Ag at the coincidence-site-lattice interface Ru(0001)/β-Si3N4(0001), substituting on the most compressed Ru site, one solute atom per 1.58 nm², matched at 25:3 surface cells, rotated by 30°, Si3N4 strained by 2.6% and 2.6% by r²SCAN (remark: not checked against measurements; an idealized interface, with no sites tried inside the Si3N4) → solute segregation energy, referenced to a substitutional site in bulk Ru (negative values favour segregation) -0.13 eV
Ti guest atoms at the symmetric (10-13)[1-210] tilt boundary of hcp Ru, areal solute density 1.5 atoms/nm² by RPBE (remark: the same calculation in r2SCAN missed its lab check) → E_seg at the most stable site (reference: most stable site in bulk Ru, negative = bound) -0.41 eV
aqueous half-reaction [Au(OH)(H2O)3]²⁺ + 2 e⁻ ⇌ [Au(OH)(H2O)] + 2 H2O by r2SCAN-D4/SMD//B3LYP-D4 with 12 explicit outer waters (remark: the method's mean absolute error on like measurements is 0.30 V) → E°_red (vs. SHE) 1.03 V
aqueous Si–N bond cleavage by F⁻ at a Si(NH2)-NH corner site of the Si4(NH)6 cage model of silicon nitride (other corners H-terminated), 3 additional explicit water molecules, 1 M etchant, associative mechanism by ωB97M-V/C-PCM//B3LYP-D4 (remark: this method missed its lab check; in ωB97M-V/SMD it lies below a neighboring minimum, so is no barrier from that side) → free energy of the third transition state (Si-N bond breaking) with respect to the isolated reactants at 25 °C 44.5 kJ/mol
low-density a-InGaZnO4 model with ρ = 5.53 g·cm⁻³, O atom (bonded to 2 In, 1 Ga and 1 Zn at 1.86 to 2.40 Å), pristine, quenched model 4 by r²SCAN (remark: such values missed their lab check; a learned potential made the glass; the sign means little, as η is near 1) → nuclear quadrupole coupling constant C_Q of ¹⁷O -1.78 MHz, quadrupolar asymmetry parameter η_Q 0.97
removal of one hydrogen atom from an isolated NiHF molecule to leave NiF by PBE0-D3(BJ)//ωB97X-D3(BJ) (remark: not checked against measurements) → bond strength (BDE, 0 K) 2.81 eV
α-germanium selenide, interstitial Ru atom by HSE06 (remark: a lower state may be missing; less sure for a partly filled d or f shell; this method missed its lab check) → (+2/0) charge transition level above the VBM 0.62 eV, (+2/0) charge transition level below the CBM 0.75 eV
Sn segregant at the O-terminated Cu(111)/α-Al2O3(0001) coincidence interface, 0.72 nm² of interface per solute atom, surface cell ratio 13:4, relative rotation 13.9°, residual Al2O3 strain -4.2% / -4.2% by PBEsol (remark: not checked against measurements; an idealized interface, with no sites tried inside the Al2O3) → segregation energy at the most stable site, relative to a substitutional site in bulk Cu (negative = favorable segregation) -1.56 eV
gas-phase reaction TaI5 + H2S → TaI4(SH) + HI by transition-state theory on CCSD(T)//PBE0-D3(BJ) (remark: not checked against measurements; the barrier from the reactants' complex may be much higher) → log10 of the pseudo-first-order rate constant in s⁻¹ at 100 Pa of co-reactant and 200 °C -0.7, log10 of the pseudo-first-order rate constant in s⁻¹ at 100 Pa of co-reactant and 300 °C -0.2, log10 of the pseudo-first-order rate constant in s⁻¹ at 100 Pa of co-reactant and 400 °C 0.2
borophosphosilicate glass with three B and two P to 14 Si (modelled as Si28B6P4O75), one NH3 molecule, at one cell's bottleneck, in a ring of 5 Si, 1 B, 1 P and 7 O atoms, centred 2.14 Å from the nearest atom of the undisturbed glass, closest contact H to O 2.12 Å, at the transition state by r2SCAN+rVV10 (remark: the glass is a bond-switching model; a lower path may be missing) → net AIM charge on the molecule 0.05 e, maximum intramolecular bond length d_max 1.021 angstrom, largest single-atom displacement of the glass network 0.63 angstrom, glass deformation energy E_def 0.74 eV
restructured a-SiO2 terminated by free OH after adsorption of 5.5 HF molecules per nm², removal of one surface atom as H2O(g), 1.45 nm² supercell by r2SCAN+rVV10 (remark: not checked against measurements; a rebuilt layer, which a real surface needn't reach; an upper bound; one patch of a glass that a learned potential made) → minimum removal energy over the sites sampled, any ligands coming from the surface 0.46 eV
CHCHCHCHCH adsorbed on δ-Ni2Si(100) (b < a < c setting) with Ni termination by rev-vdW-DF2 (remark: this method missed its lab check) → formation energy (reference species: CH4(g), H2(g)) 5.35 eV
r-TiO2 (rutile phase), (101) film commensurately strained to RuO2, P21/c symmetry, axes in the ideal rutile setting by PBEsol (remark: not checked against measurements) → unit-cell dimension a 4.614 angstrom, cell parameter along the b axis 4.466 angstrom, lattice parameter c 2.951 angstrom, V/f.u. 30.41 Å3, largest deviation of α, β or γ from 90° 1.0 deg
SiH2I2 adsorbed on Ge(100)-(2×1), with one Cl on each dimer atom, coverage 0.78 per nm², intact by r2SCAN+rVV10 (remark: at best metastable, as a reacted form is lower in r2SCAN+rVV10) → q_ads (Bader, net) 0.01 e, vacuum energy level shift on adsorption 0.18 eV
bare TiN(100), reaction [C6H5S]* + Ru(tmm)(CO)3 → [C6H5S]Ru(tmm)(CO)2* + CO (Ru(tmm)(CO)3 = tricarbonyl(trimethylenemethane)ruthenium) at a full inhibitor layer of benzenethiol (bound by PhSH → C6H5S* + ½ H2; 2.8 per nm²), 1.78 nm² cell by r2SCAN+rVV10 (remark: not checked against measurements; a higher saddle may lie on the way; a spectator ligand has slipped on or left its metal; an unconfirmed saddle) → ΔE_TS (vs. separated reactants) 0.98 eV
non-crystalline Ga-Zn oxide of metal composition Ga:Zn = 1:2, Zn atom (neighbours O at 1.87, 1.89 and 1.97 Å; nearest metal Zn at 2.87 Å; 1.81 Å from the defect) at an O vacancy (charge +1; the missing O was bonded to 1 Ga and 3 Zn; nearest metals Ga at 1.7 Å, Zn at 1.8 Å, Zn at 2.6 Å, Zn at 2.6 Å and Zn at 3.5 Å) by LAK on r2SCAN geometries (remark: not checked against measurements; a learned potential made the glass; the isotropic part lacks core polarization; this form is never the stable one in HSE06) → ⁶⁷Zn isotropic hf coupling 30.7 MHz, smallest-magnitude principal value of the ⁶⁷Zn hyperfine tensor 21.1 MHz, zinc-67 principal hyperfine parameter A of intermediate magnitude 25.5 MHz, principal value of A(⁶⁷Zn) with the largest magnitude 45.7 MHz
non-crystalline In-Zn oxide of metal composition In:Zn = 1:3, Zn atom (bonded to 4 O; 2.68 Å from the defect) at interstitial H (charge +1; as a hydroxyl; nearest metals Zn at 2.5 Å, Zn at 2.5 Å, Zn at 2.6 Å, Zn at 2.6 Å and Zn at 2.6 Å) by r²SCAN (remark: not checked against measurements; a learned potential made the glass; includes a lasting rearrangement of the glass; without the cell's charged background, about 0.2 eV higher per unit of positive charge; with the core hole its sign may differ) → Zn 1s binding energy shift in the initial-state approximation, relative to the Zn mean in the pristine film -0.18 eV, initial-state contribution to the Zn 1s binding energy shift, referenced to the same atom with no defect present 0.07 eV
rutile-type tantalum dioxide, geometry optimized at the r²SCAN level by LAK (remark: the lattice has imaginary phonons at 295 K in one or more functionals) → ballistic conductance per unit area across the (001) plane 0.869 ×10¹⁵ S/m², ballistic conductance per unit area across the (100) plane 0.353 ×10¹⁵ S/m², ballistic conductance per unit area across the (110) plane 0.353 ×10¹⁵ S/m², ballistic conductance per unit area across the (101) plane 0.798 ×10¹⁵ S/m², ballistic conductance per unit area across the (111) plane 0.749 ×10¹⁵ S/m²
interstitial H near the Si(110)/SiO2 interface, d = 7.5 Å into Si from interface 2, 2-fold Si coordination for q = +1, 1-fold for q = -1 by HSE06 (remark: one site in one model) → integrated spin density in charge state +1 0.00 μ_B, nearest-neighbor distance of the H atom, to Si, charge state +1 1.591 angstrom, IAO charge on the hydrogen atom (q = +1) -0.12 e
diamond cubic Si (space group Fd-3m), Ge on Si's site next to a vacancy of Si, net spin 1 μB at charge -1 and 0 μB at charge -2, in a metastable form at charge -1 by HISS (remark: one vibration describes it poorly; such barriers missed their lab check, and real ones can be far lower) → electron capture barrier E_b (classical, CCD, initial charge state q = -1) 0.12 eV, Marcus barrier for electron capture in charge state -1 0.06 eV, E_b (Marcus), hole capture, q = -2 0.64 eV
isolated Al atom on a suspended pristine 1T-PtSe2 monolayer by RPBE on r2SCAN+rVV10 geometries (remark: the same calculation in r2SCAN+rVV10 missed its lab check; may not be converged) → binding energy at the most stable site, relative to the free atom (positive = bound) 3.52 eV, energy at the penetration transition state, referenced to the free atom -1.32 eV
Sn-doped β-Ga2O3 (C2/m, 2.5% of Ga sites substituted, 9.5×10²⁰ cm⁻³), ordered neutral dopants, site CN = 6 (O neighbors), undoped-host lattice (r2SCAN), w/o SOC by HSE06 on r2SCAN geometries (remark: not checked against measurements) → ΔE_V on doping (host-core aligned) -0.037 eV, unfolded spectral weight of the valence band maximum 97 %, percentage contribution of tin to the valence band maximum (VBM) 0.0 %, dopant-induced CB edge shift (host-core reference) -0.200 eV, spectral weight P_Km(k) of the conduction band edge state 99 %, tin character of the conduction band edge 3.8 %
TaN (space group P-6m2), WC-type structure, in shear on (0001) along [2-1-10], other stresses relaxed by r²SCAN (remark: past the first instability in r2SCAN) → true stress in shear at 17.5% strain 35.5 GPa, true stress in shear at 21% strain 38.7 GPa, true stress in shear at 24.5% strain 40.4 GPa, true stress in shear at 28% strain 39.8 GPa, true stress in shear at 31.5% strain 36.8 GPa
θ-CuAl2(110)/C (3.3 nm⁻²)/θ-CuAl2(110) junction with Al termination below and Al2 termination above, bottom layer named first, in-plane close-packed directions parallel by RPBE (remark: the same calculation in r2SCAN missed its lab check; an idealized interface) → lowest work of separation over all cuts 1.79 J/m^2
cubic magnesium oxide (space group Fm-3m), under [110] uniaxial tensile stress by r²SCAN (remark: not checked against measurements; in r2SCAN an instability sets in before the peak) → engineering strain corresponding to the ideal tensile strength 27.5 %
gas-phase ion-pair formation e⁻ + AlMe2(NHtBu) → AlMe2⁻ + NHtBu⁺ (rearranged) + e⁻ by r2SCAN-D4//ωB97X-D3(BJ) (remark: not checked against measurements) → thermodynamic threshold (T = 0 K) 8.42 eV
amorphous RuO2 film on Ru(0001) bearing 3.8 OH/nm² (model of the native oxide on Ru), MoOF4 adsorbed, surface cell area 1.57 nm² by rev-vdW-DF2//r2SCAN+rVV10 (remark: not checked against measurements; a structure isn't fully relaxed; its electronic state is in doubt; one patch of a glass that a learned potential made; the reference surface relaxed to a lower form) → non-dissociative adsorption energy (negative if bound) -1.78 eV
the aqueous cleavage of the Si-O bond of SiF3-OSiH3 (a cluster model of SiO2) by water (helped by H2SO4), 3 further explicit waters, etchant at 1 mol/L, its parts already together, associative path by PBE0-D3(BJ)/SMD//B3LYP-D4 (remark: this method missed its lab check) → Δ‡G at 25 °C (greatest increase from the reactants or any preceding local minimum) 50.7 kJ/mol, common logarithm of the transition-state theory (TST) rate per bond per second with 1 molar pre-associated etchant at 25 °C 3.9
O-covered Mo(110) (0.50 ML, threefold sites, 2×1), C atom (bonded to 2 H and 2 C; 1.9 Å above the adsorbate-free surface's top heavy atom) of intact adsorbed 3-hexyne, adsorbate coverage of 0.89 per nm² by r2SCAN+rVV10 (remark: a bond of the surface opens) → bond length d(C-H) 1.09 angstrom, length of the shortest carbon–carbon bond 1.52 angstrom, length of the longest carbon–carbon bond 1.53 angstrom
gaseous ZrH(NHMe)3, name: hydridotris(methylamido)zirconium by B2GP-PLYP-D3(BJ)//ωB97X-D3(BJ) (remark: not checked against measurements; the ion is at best metastable) → EA_adiab -0.39 eV, vertical detachment energy of the anion 0.12 eV
clean Ge(001)-(2×1), reaction Sn (adatom) + Ge (top layer) → Sn (top layer) + Ge (adatom) (an adatom's exchange into the top layer), 2.56 nm² supercell by transition-state theory on HSE06-D3(BJ)//r2SCAN+rVV10 (remark: not checked against measurements; its electronic state is in doubt) → log₁₀ of the first-order rate constant for barrier crossing at 300 °C, in s⁻¹ 6.9, log₁₀ of the first-order rate constant for barrier crossing at 400 °C, in s⁻¹ 7.7, log₁₀ of the first-order rate constant for barrier crossing at 500 °C, in s⁻¹ 8.3
AlN(0001) with every outermost Al atom capped, 75% by NH2 and 25% by NH3, reaction Mo(cht)(CO)3 → Mo(cht)(CO)2* + CO (Mo(cht)(CO)3 = tricarbonyl(cycloheptatriene)molybdenum), supercell area 1.00 nm², p_gas = 10 Pa by transition-state theory on rev-vdW-DF2//r2SCAN+rVV10 (remark: this method missed its lab check on sticking probabilities; the polar slab has an unscreened field) → lg(r_net / s⁻¹) per site, competing pathways excluded, T = 150 °C -15.9, lg(r_net / s⁻¹) per site, competing pathways excluded, T = 250 °C -13.0, lg(r_net / s⁻¹) per site, competing pathways excluded, T = 350 °C -11.1, lg(r_net / s⁻¹) per site, competing pathways excluded, T = 450 °C -9.7